{"compound": "the gas-phase dissociative ionization e⁻ + NiPr → CH3CHN⁺ (rearranged) + CH3 + 2 e⁻", "system": "parent molecule: isopropylnitrene", "method": "B2GP-PLYP-D3(BJ)//ωB97X-D3(BJ)", "remark": "not checked against measurements", "thermodynamic threshold energy at 0 K [eV]": 7.18}
{"compound": "InGaZnO4:Ta (R3m, 25% substitution on the Zn site, [Ta] = 3.1×10²¹ cm⁻³)", "system": "ordered uncharged dopants of point symmetry m, crystal with separate gallium and zinc layers, r2SCAN-optimized lattice of the undoped material, spin-orbit effects ignored", "method": "r2SCAN", "remark": "the same calculation in HSE06 missed its lab check; another form is close in energy, and other methods may prefer it", "electron Drude effective mass [m₀]": 0.835, "Drude plasma frequency [eV]": 3.18}